First-principles data

Task: estimate the HISS result for Ga-site Al in rhombohedral Sc4Pd2CuGa intermetallic in R-3m (1 of 4 replaced).
Answer: N(E) within ~0.4 eV of E_F 0.453 states/eV per atom

Q: What does r²SCAN+rVV10 give for the (110) surface of Zr5RuCo4 in P4/mmm (6.7 Å film)?
A: The vacuum work function is 4.13 eV.

Q: What does r²SCAN give for orthorhombic MgRb2ClBr3 in Immm?
A: The E_f is -2.07 eV per atom.

Task: estimate the MVS result for the (11-20) surface of CaPtZn2 in R3m (8.7 Å film).
Answer: N(E) within ~0.2 eV of E_F 0.474 states/eV per atom

Q: What does PET-OMat-S (machine-learned potential) give for a neutral Sc vacancy (site 1 of 4) in Y3Sc4InN8 in Cm (32-atom cell, from the pure elements)?
A: The energy of formation is 8.77 eV.

Q: What does r²SCAN give for a neutral Ti vacancy in tetragonal yttrium titanium niobium silicide (Y2TiNbSi2) in P-4m2 (periodic cell with 24 atoms) (remark: doubtful: the cells may be in different spin or electronic states, so their differences needn't come from the stated change)?
A: The spin polarization near the Fermi level is 9.15 % and the net spin magnetization integrated over the cell is 4.505 Bohr magnetons.

Q: What does optPBE-vdW give for tetragonal cadmium tin selenide (CdSn3Se4) in P4/mmm?
A: The N(E) within ~0.2 eV of E_F is 0.100 states/eV per atom.

Task: estimate the SevenNet-l3i5 (machine-learned potential) result for Cu-site Pd (next to 8 Cu and 4 Pt) in tetragonal Pt2AuCu5 intermetallic in I4/mmm (1 of 20 replaced).
Answer: energy of substitution -0.10 eV

Q: What does r²SCAN give for tetragonal potassium lithium chromium oxide (KLiCrO4) in I-4?
A: The E_f is -2.11 eV per atom.

Task: estimate the PET-OMAD-S (machine-learned potential) result for monoclinic Pd8AgGa2 intermetallic in C2/m.
Answer: softest optical mode frequency at q = 0 (negative if unstable) 77.89 cm-1

Q: What does PBEsol give for the (11-20) surface of SrMnTeO6 in P312 (7.6 Å film)?
A: The surface energy per unit area is 1.25 J/m².

Q: What does PBEsol give for the (010) face of orthorhombic chromium palladium arsenide (CrPdAs) in Pnma (slab thickness = 3.8 Å)?
A: The net magnetic moment μ is 1.11 μB per atom.

Task: estimate the LDA result for hexagonal La3NiSn intermetallic in P63/mmc (remark: doubtful: it includes the strain energy of another functional's geometry).
Answer: E_f -0.44 eV per atom

Task: estimate the LDA result for the (10-10) surface of ScAl2 in P63/mmc (9.2 Å film) (remark: doubtful: it includes the strain energy of another functional's geometry).
Answer: surface energy per unit area 1.53 J/m²

Task: estimate the HSEsol result for Ge substituting for Cu in Cu2Al3 in P-3m1 (1 in 12).
Answer: N(E) within ~0.4 eV of E_F 0.218 states/eV per atom

Q: What does PBEsol give for an isolated sheet of strontium dithionate?
A: The ionisation energy is 8.09 eV.

Q: What does r²SCAN give for the (101) face of tetragonal titanium telluride (Ti5Te4) in I4/m (slab thickness = 3.4 Å)?
A: The ionisation energy is 4.39 eV.

Task: estimate the r²SCAN result for a neutral Rh antisite on the Ti site in tetragonal TiRhCoIn intermetallic in I-4m2 (periodic cell with 32 atoms).
Answer: N(E) within ~0.4 eV of E_F 0.415 states/eV per atom, net spin magnetization integrated over the cell 0.000 Bohr magnetons and maximum local spin moment 1.656 Bohr magnetons

Q: What does PBEsol give for Ga3Al4N7 in R-3m?
A: The elastic tensor component C13 is 75.09 GPa, the elastic tensor component C33 is 601.9 GPa, the elastic tensor component C44 is 155.0 GPa and the Voigt-Reuss-Hill Poisson ratio ν_VRH is 0.203.

Q: What does HISS give for In5GaN6 in Cm?
A: The calculated widest gap in the density of states around E_F is 1.590 eV and the calculated energy separation between the highest filled and lowest empty states is 1.590 eV.

Task: estimate the HISS result for the (100) surface of Rb2CuAuCl2Br4 in I4/mmm (11.1 Å film).
Answer: calculated energy band gap 1.39 eV

Q: What does r²SCAN give for hexagonal GdCd2 intermetallic in P6/mmm?
A: The N(E) within ~0.4 eV of E_F is 0.593 states/eV per atom, the spin polarization near the Fermi level is 17.51 % and the maximum local spin moment is 7.477 Bohr magnetons.

Task: estimate the r²SCAN result for a slab model of the (001) surface of CoNi2 intermetallic (about 10 Å thick, with silicon in place of the outermost nickel).
Answer: calculated energy band gap 0.00 eV

Task: estimate the HSE06 result for SrLaPt2P2 in P-3m1 (remark: doubtful: it includes the strain energy of another functional's geometry).
Answer: E_f -1.42 eV per atom